Simulation summary

At the transition-state theory on r2SCAN+rVV10 level, HfCl4 adsorbed on a full inhibitor layer of trimethylamine (bound by NMe3 → C3H8N* + ½ H2; 3.4 per nm²) on clean (110) facet of W (1.48 nm² surface unit cell) (remark: not checked against measurements; it binds more strongly between the inhibitors; rates may be too high at low temperature; with estimated vibrations) shows an Ea(molecular desorption, 250 °C) in the Arrhenius rate law of 0.40 eV, a log10(A_des / s⁻¹) for molecular desorption at 250 °C of 16.5, a log10 of the first-order rate constant for molecular desorption in s⁻¹ at 150 °C of 11.6 and a log10 of the first-order rate constant for molecular desorption in s⁻¹ at 250 °C of 12.6.
At the DFT (PBEsol) level, the [001] step on the (110) surface of Cu (Fm-3m) (non-reconstructed (430) vicinal slab, 1 ML step height, 8.8 Å terrace width) shows an E_step(unrelaxed) − E_step(relaxed) per step period of 6 meV, a number of extra broken bonds per step period relative to the terraces (3.03 Å cutoff) of 1, a periodicity L along the step direction of 3.57 Å and a height difference between adjacent terraces of 1.26 Å.
At the HSE06 ΔSCF on r2SCAN+rVV10 geometries level, a surface Zr atom (bonded to 7 O; 1.2 Å below the surface's top heavy atom; one of 3 alike) of hydroxylated (-111) face of monoclinic-phase ZrO2 bearing 4.5 bridging OH groups per square nanometer (remark: its lab check passed, but had no case like this; less sure for a transition metal in a compound) shows a ΔEB(Zr 3d5/2) relative to the substrate line of 0.48 eV.
At the DD-PBE0 on HSE06 geometries level, the point defect Cu_Si in Si2N2O (Cmc21) (charge -1, spin 1, about C1 symmetry, nucleus: Cu with 1 O at 1.82 Å and 3 N at 1.87 to 1.91 Å, part of the defect and with the most spin) (remark: transition-metal guests' couplings missed their lab check; much of the isotropic part may be the PAW potential's error; the orbital term is left out, and may be large) shows a ⁶³Cu isotropic hyperfine constant of -233 MHz.
At the PBE0-D3(BJ)//ωB97X-D3(BJ) level, the SnCl2I⁻ + I dissociation channel of electron attachment to an isolated SnCl2I2 molecule (remark: not checked against measurements) shows a 0 K thermochemical limit for the reaction of -1.57 eV.
At the ωB97M-V/SMD//B3LYP-D4 level, aqueous Si(GeH3)2(OH)-SiH3 (before any attack on the bond shown by the dash) shows a Wiberg bond index (WBI) for the Si-Si bond to the departing group of 0.97, an IAO net charge q(Si) of the central atom of 0.59 e, an IAO partial charge of the leaving silicon atom of 0.39 e, a HOMO energy of -9.068 eV and an ε_LUMO (orbital may be diffuse) of 0.810 eV.
At the LAK level, B33 HfPt (Cmcm) (r2SCAN structure, axes a < c < b) (remark: the lattice has imaginary phonons at 295 K in one or more functionals) shows an areal ballistic conductance for transport normal to the (001) plane of 0.369 ×10¹⁵ S/m², an areal ballistic conductance for transport normal to the (100) plane of 0.500 ×10¹⁵ S/m², an areal ballistic conductance for transport normal to the (010) plane of 0.390 ×10¹⁵ S/m², an areal ballistic conductance for transport normal to the (110) plane of 0.496 ×10¹⁵ S/m², an areal ballistic conductance for transport normal to the (101) plane of 0.492 ×10¹⁵ S/m² and an areal ballistic conductance for transport normal to the (011) plane of 0.379 ×10¹⁵ S/m².
At the hybrid DFT (HSE06) level, the point defect Ga_C in diamond (C) (lowest formation energy configuration for each q) shows a ΔEf (q = -1, EF = E_VBM) at a hydrostatic volume change ΔV/V0 = -1.5% of 481 meV, a ΔEf (q = -1, EF = E_VBM) at a hydrostatic volume change ΔV/V0 = +1.5% of -471 meV, a formation energy relative to the unstrained crystal at -2% biaxial strain in the (001) plane, most stable orientation, defect charge -1, Fermi energy at the valence band edge of 989 meV, a formation energy relative to the unstrained crystal at +2% biaxial strain in the (001) plane, most stable orientation, defect charge -1, Fermi energy at the valence band edge of -1354 meV, a change in defect formation energy at -1% strain under uniaxial stress along [110] for charge state -1, most favorable orientation, Fermi level at the VBM of 225 meV and a change in defect formation energy at +1% strain under uniaxial stress along [110] for charge state -1, most favorable orientation, Fermi level at the VBM of -338 meV.
According to HSE06-D3(BJ)//r2SCAN+rVV10, the reaction BH2* → BH* + H* (decomposition of an adsorbed fragment; the group's H moves to a surface Si atom that is three or more bonds from its site, and its B atom bonds to a surface Si atom that is two bonds from its site) at the two atoms of one dimer (Si-BH2 and Si-H) on otherwise clean silicon (001)-2×1 surface with one germanium atom just beneath the site (surface cell area 2.36 nm²) (remark: not checked against measurements; the surface rearranged as it relaxed) has an energy of reaction to the product, lowest-energy site found of -0.71 eV.
According to RPBE at r2SCAN's lattice, the (Mg_Si–P_Si) defect complex in beta-Si3N4 (C1-symmetric defect with net charge 0) has a smallest bond length r(P–N) at the defect centre of 1.573 Å.
At the DFT (PBEsol) level, silicon at a Σ3 (112)[1-10] symmetrical tilt grain boundary in face-centered cubic aluminum (solute coverage of 1.28 nm⁻²) (remark: the same calculation in r2SCAN missed its lab check) shows a strongest-binding-site segregation energy, relative to the most stable site in bulk Al (negative if bound) of -0.18 eV.
According to LAK on r2SCAN geometries, an H atom (neighbours Zn at 1.67 Å (which has 3 O), In at 1.84 Å (5 O); nearest O at 2.46 and 2.65 Å) at an O vacancy holding one H (charge -1; as H on metal; the missing O was bonded to 1 In and 3 Zn; nearest metals Zn at 1.6 Å, Zn at 1.8 Å, In at 2.0 Å, Zn at 2.2 Å and Zn at 3.1 Å) in amorphous multicomponent oxide with In, Ga and Zn cations in a mole ratio of 5:1:6 (remark: such values missed their lab check, which had only other elements; a learned potential made the glass; it may ionize in a larger cell; metals trap two of the electrons, and in HSE06 such forms are almost never as stable as charge +1) has a ²H quadrupole coupling C_Q (eQV_zz/h) of 0.078 MHz and an EFG tensor asymmetry of 0.22.
According to TASK on r2SCAN+rVV10 geometries, a metal-ferroelectric-metal stack of (001)-oriented Pca2_1 Hf0.5Zr0.5O2 and Si-terminated CoSi2(001) at zero bias (8 cation planes thick, ordered alloy, fluorite-type CoSi2 strained to fit the film, abrupt single-domain model, polarization counted from cubic fluorite, with 1 O removed for each outermost cation at its top interface, polarized away from the top interface) (remark: not checked against measurements; the electrode is strained by up to 5.1%) has an out-of-plane electric field Ez inside the film (negative if antiparallel to P) of 0.1 MV/cm.
According to scalar-relativistic LDA, the ruthenium–indium neutral-atom pair in isolation (head-on impact, CM-frame energies, lowest electronic state obtained) (remark: not checked against measurements) has a turning-point distance for a collision energy of 1 eV of 1.908 Å, a turning-point distance for a collision energy of 3 eV of 1.834 Å, a turning-point distance for a collision energy of 10 eV of 1.673 Å, a turning-point distance for a collision energy of 30 eV of 1.460 Å, a turning-point distance for a collision energy of 100 eV of 1.191 Å and a turning-point distance for a collision energy of 300 eV of 0.939 Å.
According to HSE06 on r2SCAN geometries, an O atom (bonded to 3 In and 1 Ga; 3.16 Å from the defect) at an O vacancy holding one H (charge -1; as H on metal; the missing O was bonded to 3 In and 1 Ga; nearest metals Ga at 1.6 Å, In at 2.2 Å, In at 2.4 Å, In at 2.5 Å and Ga at 3.4 Å) in amorphous multicomponent oxide with In, Ga and Zn cations in a mole ratio of 2:1:2 (remark: such values missed their lab check; a learned potential made the glass; it may ionize in a larger cell; metals trap two of the electrons, and in HSE06 such forms are almost never as stable as charge +1; includes a lasting rearrangement of the glass) has a ¹⁷O quadrupolar coupling constant C_Q of -2.58 MHz.
At the HSE06 on r2SCAN+rVV10 geometries level, polar orthorhombic HfO2 (space group Pca2_1) with 6.25% of the cations replaced by Ca and 6.25% by Mo (stress-free, Hf28Ca2Mo2O64 SQS supercell, one configuration) (remark: not checked against measurements) shows a calculated E_gap (counting any defect levels) of 3.13 eV.
At the transition-state theory on ωB97M-V//r2SCAN+rVV10 level, the ligand transfer Cl* + HCOOH → HCOO* + HCl, which hands HCOO to a top Hf atom (originally bonded to 4 O and 3 Cl) on chlorinated monoclinic HfO2(-111), with 9.2 Cl per nm² (1.31 nm² cell) (remark: r2SCAN+rVV10 missed its lab check on barriers; a lower path may exist; includes the strain of a crowded layer) shows a log10 of the rate of passing over the activation barrier in s⁻¹ per available site, gas reactant at 1 Torr, 150 °C of -9.7, a log10 of the rate of passing over the activation barrier in s⁻¹ per available site, gas reactant at 1 Torr, 250 °C of -7.7, a log10 of the rate of passing over the activation barrier in s⁻¹ per available site, gas reactant at 1 Torr, 350 °C of -6.3, a log10 of the kinetic constant in s⁻¹ for the adsorbed molecule passing over the barrier at 150 °C of -2.7, a log10 of the kinetic constant in s⁻¹ for the adsorbed molecule passing over the barrier at 250 °C of 0.3 and a log10 of the kinetic constant in s⁻¹ for the adsorbed molecule passing over the barrier at 350 °C of 2.3.
According to optB88-vdW//rev-vdW-DF2, the elementary step Al(CH3)F* + * → Al(CH3)* + F* on Mo(321) (remark: the same calculation in rev-vdW-DF2 missed its lab check) has an activation energy from the adsorbed reactant of 0.06 eV.
According to DFT (LDA), polar orthorhombic (Pca21) HfO2 with Al on 6.25% of the cation sites and compensating vacancies on 1.56% of the O sites (σ = 0, Hf30Al2O63 SQS (one configuration), homogeneous P reversal through P4_2/nmc) (remark: the same calculation in r2SCAN+rVV10 missed its lab check; the tetragonal structure is distorted; real films switch at far lower fields) has a forward intrinsic coercive field (maximum-slope estimate from the switching path) of 12.5 MV/cm and an ideal coercive field from the steepest point of the switching energy profile, backward of 9.0 MV/cm.
According to DFT (r2SCAN), Cl substituting for Al at the Σ3 (111)[1-10] symmetric tilt grain boundary in CsCl-type RuAl (1.62 solute atoms per nm²) has a closest Cl-Ru approach of 2.36 Å, a q_Bader(Cl solute) of -0.53 e and a grain boundary expansion relative to the clean boundary, measured along the boundary normal of 0.02 Å.
According to LAK on r2SCAN geometries, an H atom (neighbours Zn at 1.74 Å (which has 4 O), In at 1.85 Å (4 O); nearest O at 2.42 and 2.50 Å) at an O vacancy holding one H (charge -1; as H on metal; the missing O was bonded to 2 Ga and 1 Zn; nearest metals Zn at 1.4 Å, Ga at 1.4 Å, Ga at 2.0 Å, Zn at 3.4 Å and Zn at 3.7 Å) in a-InGaZnO4 obtained at a quenching rate of 3 K ps⁻¹ (remark: such values missed their lab check, which had only other elements; a learned potential made the glass; it may ionize in a larger cell; metals trap two of the electrons, and in HSE06 such forms are almost never as stable as charge +1; the sign means little, as η is near 1) has a ²H quadrupole coupling C_Q (eQV_zz/h) of 0.040 MHz and an EFG tensor asymmetry of 0.91.
According to HSE06 on r2SCAN+rVV10 geometries, an M-phase (P21/c) Hf0.5Zr0.5O2 (001) film with 6 layers of metal ions and vacuum on both sides (Hf planes alternating with Zr planes, H2O coverage: 4 per 27 Å² cell on each face) (remark: not checked against measurements; some molecules are loosely bound and turn easily; sensitive to the arrangement of H) has a size of the vacuum-level shift from one face to the other of 1.46 eV and a change in ionization potential relative to the bare film (from the bulk VBM, averaged over both surfaces) of -1.61 eV.
At the r2SCAN on r2SCAN+rVV10 geometries level, a C atom (in C14H17Ru; bonded to 3 C and Ru; C-C 1.44 to 1.50 Å, C-Ru 2.18 Å) of the adsorbed product of the step Ru(EtCp)2 → C14H17Ru* + H* (Ru(EtCp)2 dissociates at a C-H bond of an ethyl's CH3) on uncovered (0001) face of ruthenium (surface coverage 0.99 nm⁻²) (remark: the product may have lower forms) shows a Bader atomic charge q(C) in the electronic ground state of -0.14 e, a Bader charge on core-ionised C, counting the hole's positive charge of -1.17 e and an adsorbate Bader electron gain in the core-hole state (overstates charge transfer) of 0.70.
According to rev-vdW-DF2, CH3CHCHC(a) → CH2CHCHC(a) + H(a) on the Al-terminated (110) face of Al3Ti (remark: not checked against measurements) has a ΔE of reaction with adsorbates at infinite separation of 0.30 eV.